Calculated properties

Crystal  Symmetry  System  Method  Remark  Result
diamond cubic Si  Fd-3m  S on Si's site next to interstitial N, in its lowest form at each charge  HSE06 hybrid DFT  -  Fermi level above E<sub>V</sub> at which the stable charge state changes between +1 and 0, for a hydrostatic volume change of -1.5% 1.089 eV; Fermi level above E<sub>V</sub> at which the stable charge state changes between +1 and 0, for a hydrostatic volume change of +1.5% 1.108 eV; defect level E(+1/0) − E<sub>v</sub> in the most stable orientation, uniaxially stressed along [110] to -1% strain 1.023 eV
beta-Si<sub>3</sub>N<sub>4</sub>  No. 176  substitutional iron on the silicon site, charge-state-specific ground-state geometry  HSE06 hybrid DFT  the spin is unsure; the supercell may bias an open shell's anisotropy; not checked against measurements  Fermi level above E<sub>V</sub> at which the stable charge state changes between 0 and -1, for a hydrostatic volume change of -1.5% 0.755 eV; Fermi level above E<sub>V</sub> at which the stable charge state changes between 0 and -1, for a hydrostatic volume change of +1.5% 0.741 eV; CTL (0/-1) referenced to the valence band edge, -2% in-plane biaxial strain on (001) 0.658 eV; CTL (0/-1) referenced to the valence band edge, +2% in-plane biaxial strain on (001) 0.863 eV; defect level E(0/-1) − E<sub>v</sub> in the most stable orientation, uniaxially stressed along [100] to -1% strain 0.736 eV; defect level E(0/-1) − E<sub>v</sub> in the most stable orientation, uniaxially stressed along [100] to +1% strain 0.768 eV
rock-salt MgO  -  vacancy–scandium defect pair (V<sub>Mg</sub>–Sc<sub>Mg</sub>), charge-state-specific ground-state geometry  HSE06 hybrid DFT  the supercell may bias an open shell's anisotropy; not checked against measurements  Fermi level above E<sub>V</sub> at which the stable charge state changes between +1 and 0, for a hydrostatic volume change of -1.5% 0.384 eV; Fermi level above E<sub>V</sub> at which the stable charge state changes between +1 and 0, for a hydrostatic volume change of +1.5% 0.397 eV; charge transition level ε(+1/0) relative to the VBM at -2% biaxial strain in the (001) plane, most favorable defect orientation 0.307 eV; charge transition level ε(+1/0) relative to the VBM at +2% biaxial strain in the (001) plane, most favorable defect orientation 0.339 eV; defect level E(+1/0) − E<sub>v</sub> in the most stable orientation, uniaxially stressed along [110] to -1% strain 0.358 eV; defect level E(+1/0) − E<sub>v</sub> in the most stable orientation, uniaxially stressed along [110] to +1% strain 0.343 eV
corundum (Al<sub>2</sub>O<sub>3</sub>)  -  zirconium–calcium defect pair (Zr<sub>Al</sub>–Ca<sub>Al</sub>), charge-state-specific ground-state geometry  HSE06 hybrid DFT  the supercell may bias an open shell's anisotropy; not checked against measurements  Fermi level above E<sub>V</sub> at which the stable charge state changes between 0 and -1, for a hydrostatic volume change of -1.5% 6.644 eV; Fermi level above E<sub>V</sub> at which the stable charge state changes between 0 and -1, for a hydrostatic volume change of +1.5% 6.524 eV; CTL (0/-1) referenced to the valence band edge, -2% in-plane biaxial strain on (001) 6.717 eV; CTL (0/-1) referenced to the valence band edge, +2% in-plane biaxial strain on (001) 6.225 eV; defect level E(0/-1) − E<sub>v</sub> in the most stable orientation, uniaxially stressed along [100] to -1% strain 6.603 eV; defect level E(0/-1) − E<sub>v</sub> in the most stable orientation, uniaxially stressed along [100] to +1% strain 6.519 eV